{"compound": "indium phosphate", "space_group": "#62", "system": "carriers: electrons", "method": "DFT-HSE06", "smallest vertical energy difference, up to 5 eV, between the electron band and the next band near the conduction band edge in HSE06 [eV]": 1.38}
{"compound": "BaMg2CdAl2Ge2O10F2", "space_group": "#5", "system": "carriers: electrons", "method": "DFT-HSE06", "smallest vertical energy difference, up to 5 eV, between the electron band and the next band near the conduction band edge in HSE06 [eV]": 1.61}
{"compound": "SrSi4O9", "space_group": "#4", "system": "carriers: electrons", "method": "DFT-HSE06", "smallest vertical energy difference, up to 5 eV, between the electron band and the next band near the conduction band edge in HSE06 [eV]": 1.40}
{"compound": "Mg4ZnO5", "space_group": "Cmcm", "method": "DFT-HSE06", "smallest vertical energy difference, up to 5 eV, between the electron band and the next band near the conduction band edge in HSE06 [eV]": 1.61}
{"compound": "SiO(SO4)", "space_group": "#19", "method": "DFT-HSE06", "smallest vertical energy difference, up to 5 eV, between the electron band and the next band near the conduction band edge in HSE06 [eV]": 1.10}
{"compound": "BaGeN2", "space_group": "Cmce", "system": "carriers: electrons", "method": "DFT-HSE06", "smallest vertical energy difference, up to 5 eV, between the electron band and the next band near the conduction band edge in HSE06 [eV]": 0.54}
{"compound": "ScInO3", "space_group": "#148", "method": "DFT-HSE06", "smallest vertical energy difference, up to 5 eV, between the electron band and the next band near the conduction band edge in HSE06 [eV]": 2.05}
{"compound": "tellurium dioxide", "space_group": "#206", "system": "carriers: electrons", "method": "DFT-HSE06", "smallest vertical energy difference, up to 5 eV, between the electron band and the next band near the conduction band edge in HSE06 [eV]": 1.00}
{"compound": "BeGeN2", "space_group": "I-42d", "method": "DFT-HSE06", "smallest vertical energy difference, up to 5 eV, between the electron band and the next band near the conduction band edge in HSE06 [eV]": 0.00}
{"compound": "ordered Mg0.7Zn0.3O", "space_group": "#187", "method": "DFT-HSE06", "smallest vertical energy difference, up to 5 eV, between the electron band and the next band near the conduction band edge in HSE06 [eV]": 0.32}
{"compound": "CaScAl3O7", "space_group": "#9", "method": "DFT-HSE06", "smallest vertical energy difference, up to 5 eV, between the electron band and the next band near the conduction band edge in HSE06 [eV]": 0.96}